Computed values

According to HSE06, beta-white P has a calculated band gap of 3.8 eV. When it is measured, the band gap is 1.9 eV (fibrous red phosphorus).
According to r2SCAN, Pr2NiIr3 (R-3m) has an energy of formation of -0.6 eV/atom.
At the r2SCAN+rVV10 level, a neutral Se vacancy in Ag2HgGeSe4 (Pmn21) shows a change of the net moment by a vacancy of 0.00 μB.
At the r2SCAN level, Sr2SiS4 (P21/m) shows a density of 3.19 g/cm³, an energy above competing phases of -61 meV/atom and a cohesive energy of 4.69 eV/atom. Experiment gives Sr2SiS4 (P21/m) a density of 3.23 g/cm³ (monoclinic, X-ray density).
According to HSE06, Zn2SeS (R3m) has a volume of 22 Å³/atom.
At the the study of doping limits (r2SCAN+rVV10, against HSE06's band edges) level, Cu2HgIn2S5 (C2221) shows a p-type doping limit above the valence-band top of 0.32 eV, a n-type doping limit below the conduction-band bottom of 0.26 eV and a lower doping limit of 0.26 eV.
At the r2SCAN level, a (211) slab of PaZrCo (P4/mbm) (no spin) shows a surface energy of 1.7 J/m2.
According to a hydrogen-like model (on r2SCAN's band mass), an interstitial H atom in Ca6Sn2O (Fm-3m) (remark: a hydrogen-like estimate) has a defect's donor level, below the conduction-band bottom of 0.00 eV and a defect's deepest level, from the nearer band edge of 0.00 eV.
At the r2SCAN+rVV10 level, a (11-1) slab of RbLiMoO4 (Cc) shows a surface energy of 0.4 J/m2.
At the r2SCAN level, a neutral N vacancy in Zr6O2N (Pnnm) (N-rich) shows a defect formation energy of 3.9 eV.
According to HSE06, Bi4Ti3O12 (Cc) has a calculated least direct gap of 3.92 eV and a calculated band gap with spin-orbit coupling of 3.31 eV. In the lab, Bi4Ti3O12 (phase not stated) shows a band gap of 2.9 eV.
At the r2SCAN+rVV10 level, Li4Zr3O8 (P2/c) shows a volume of 11 Å³/atom.
According to r2SCAN+U, MnGe(BO3)2 (R-3) has an energy of the cheapest swap of two unlike atoms of 3.21 eV.
According to HSE06, K3BiCd2O6 (C2/m) has a calculated least direct gap of 2.68 eV.
At the r2SCAN level, a (110) slab of CrB-type ZrPt shows a surface energy of 1.9 J/m2.
At the HSE06 level, LiGd2S3 (C2/c) shows a calculated band gap of 0.0 eV.
According to r2SCAN, GaOF (P41212) has a depth of the self-trapped hole's level of 2.77 eV and a hole self-trapping energy of 1.11 eV.
At the HSE06 level, LuAM (Lu4Al2O9) shows a calculated least direct gap of 5.76 eV, a density of 7.64 g/cm³ and an energy above competing phases of 30 meV/atom.
At the r2SCAN+D4 level, Ta (Im-3m) shows an energy of formation of 0.0 eV/atom.
According to r2SCAN+U+rVV10, Sc7V9O24 (P1) has a largest atomic moment of 1.57 μB, a magnetisation of 0.48 T and a lead of parallel spins over the best other order of 1 meV per magnetic atom.
According to r2SCAN, a (112) slab of Bi2O2Te (I4/mmm) has a surface energy of 0.4 J/m2.
According to r2SCAN+rVV10, LiTeBr4 (P-1) has an energy of formation of -0.8 eV/atom.
According to r2SCAN+rVV10, a (103) slab of ThMo2Ge2C (P4/mmm) has a work function of 3.8 eV.
According to HSE06, scheelite-type YVO4 (I41/a) has a calculated least direct gap of 4.40 eV. In the lab, YVO4 (I41/amd) shows a band gap of 3.7 eV (host lattice of activated phosphor).
At the r2SCAN level, a (110) slab of Heusler Co2VGa shows an adsorption energy of H by r2SCAN of -0.93 eV, an adsorption energy of OH by r2SCAN of -1.343 eV and an adsorption energy of H less that of OH by r2SCAN of 0.42 eV.
At the r2SCAN level, NaCdGeAs2 (P-1) shows a bulk modulus of 25 GPa.
According to r2SCAN+rVV10, the (10-12) surface of SnIr2O6 (P-31m) has a surface energy of 1.6 J/m2.
According to RPBE, a (201) slab of ScTi3N4 (Cmmm) has an adsorption energy of CO by RPBE of -0.361 eV.
According to HSE06, K2ZnSiO4 (Pca21) has a volume of 15 Å³/atom.
At the r2SCAN level, Lu2Ni21B6 (Fm-3m) shows a calculated band gap of 0.0 eV.
At the r2SCAN level, GdIrIn (P-62m) shows an energy of formation of -0.8 eV/atom.
At the HSE06+D3 level, GaS2 (P-1) shows an energy of formation of -0.6 eV/atom.